First-principles data

PBE0-D3(BJ) on r²SCAN+rVV10 geometries predicts that the reaction Si-O + NH3 → Si-NH2 + H-O of one molecule with one Si-O bond in a-SiO2 (normal density, bond-switching model) (one typical bond, r = 1.61 Å, θ(Si–O–Si) = 146°, nearest neighbors of attacked Si: 4 O, of leaving O: 2 Si) (remark: barely checked against measurements; the glass is a bond-switching model; probably about 0.2 eV too low, to judge by coupled cluster on molecules) has an ETS (vs. free gas + empty glass) of 1.85 eV.